crystal; system; method; remark; base-10 logarithm of the uptake rate on Ru(0001) relative to Si3N4 at 150 °C; base-10 logarithm of the uptake rate on Ru(0001) relative to Si3N4 at 250 °C; base-10 logarithm of the uptake rate on Ru(0001) relative to Si3N4 at 350 °C
bare Ru(0001) versus amorphous Si3N4 with 4.3 NH2 and 4.3 NH per nm²; initial uptake of tetrakis(dimethylamido)titanium with no inhibitor, precursor at 10 Pa; transition-state theory on rev-vdW-DF2//r2SCAN+rVV10 (no better than guessing on published processes); "this method missed its lab check on sticking probabilities; first steps on ideal surfaces, not a film's selectivity; one patch of a glass that a learned potential made; the slab has a lower form; this approach missed its lab check on selectivity; uptake on Ru(0001) may be too high"; 4.9; 5.5; 5.9